First-principles data

- rhombohedral KLa₂O₆Ta in No. 146, titanium substituting for tantalum, sublattice concentration 1/4: optB88-vdW (remark: doubtful: it includes the strain energy of another functional's geometry) substitution energy 2.2 eV
- orthorhombic AgGa₄Ge₃Sr₂ in No. 21, silicon substituting for germanium (4-fold site), sublattice concentration 1/9: PBEsol substitution energy 0.3 eV
- tetragonal Al₅RuSc in No. 123, platinum substituting for ruthenium, sublattice concentration 1/4: r2SCAN (remark: doubtful) substitution energy -1.0 eV
- rhombohedral nickel carbide in No. 167, iridium substituting for nickel, sublattice concentration 1/24: HSE06 substitution energy 0.3 eV
- orthorhombic Ag₂S₃ in No. 43, copper substituting for silver, sublattice concentration 1/12: r2SCAN substitution energy -0.2 eV
- CdAs2 in I4122, Cu substituting for Cd, 1 in 8: HSE06 (remark: doubtful: it includes the strain energy of another functional's geometry) substitution energy 1.3 eV
- ilmenite-type ZnSiO3 in R-3, Ga substituting for Zn, 1 in 8: MACE-MPA-0+D3(BJ) (machine-learned potential) substitution energy 0.3 eV
- monoclinic Ge₁₁Sn in No. 8, bismuth substituting for tin, sublattice concentration 1/4: PBEsol substitution energy 0.9 eV
- laitakarite (Bi4Se3) in R-3m, Be substituting for Bi (3-fold site), 1 in 16: PET-OMat-S+D3(BJ) (machine-learned potential) substitution energy 2.1 eV
- tetragonal AgPPd₅ in No. 123, mercury substituting for silver, sublattice concentration 1/4: HSE06 substitution energy -0.8 eV
- tetragonal BiHf₂SbTi₂ in No. 107, cadmium substituting for antimony, sublattice concentration 1/5: r²SCAN-L (remark: doubtful: it includes the strain energy of another functional's geometry) substitution energy 1.9 eV
- monoclinic AgTe₂Tl₃ in No. 14, lead substituting for thallium (12-fold site), sublattice concentration 1/12: PET-OMat-S (machine-learned potential) substitution energy 0.3 eV
- trigonal Ga₃In₅Se₇Te in No. 156, aluminum substituting for indium (site 5 of 5), sublattice concentration 1/15: r²SCAN+D3(BJ) substitution energy -0.4 eV
- tetragonal CuGa₂Sc in No. 123, lutetium substituting for scandium, sublattice concentration 1/8: r²SCAN+SOC substitution energy 0.2 eV
- monoclinic N₇NbTi₃Zr₃ in No. 8, oxygen substituting for nitrogen (site 1 of 7), sublattice concentration 1/21: r²SCAN+rVV10 substitution energy -1.7 eV
- trigonal Cd₂Se₃Zn in No. 157, arsenic substituting for selenium (next to 3 Cd and 1 Zn), sublattice concentration 1/18: r²SCAN+D3(BJ)-ATM substitution energy 2.2 eV
- tetragonal CuGa₂LaZn in No. 119, lithium substituting for copper, sublattice concentration 1/5: PBEsol substitution energy 0.0 eV
- orthorhombic Cu₃SbSe₄ in No. 31, bismuth substituting for selenium (site 1 of 3), sublattice concentration 1/16: MS-B86bl (remark: doubtful: it includes the strain energy of another functional's geometry) substitution energy 0.9 eV
- cubic ruthenium dioxide in No. 205, silver substituting for ruthenium, sublattice concentration 1/8: r2SCAN substitution energy 3.2 eV
- trigonal NiS₆Ti₃ in No. 163, cobalt substituting for nickel, sublattice concentration 1/4: LDA (remark: doubtful: it includes the strain energy of another functional's geometry) substitution energy -0.2 eV
- monoclinic HfMgO₆Y₂ in No. 14, fluorine substituting for oxygen (site 3 of 3), sublattice concentration 1/24: r²SCAN+D3(BJ)-ATM (remark: doubtful: it includes the strain energy of another functional's geometry) substitution energy 2.1 eV
- trigonal Co₃Si₂ in No. 164, aluminum substituting for silicon, sublattice concentration 1/12: PET-MAD-S 1.6 (machine-learned potential) substitution energy 0.9 eV
- tetragonal digallium pentatelluride in No. 87, indium substituting for gallium, sublattice concentration 1/8: PET-OMat-S (machine-learned potential) substitution energy 0.1 eV
- orthorhombic As₄Ga₃In₃Sb₂ in No. 25, tin substituting for antimony (next to 4 In), sublattice concentration 1/4: MS-PBEl (remark: doubtful: it includes the strain energy of another functional's geometry) substitution energy 0.5 eV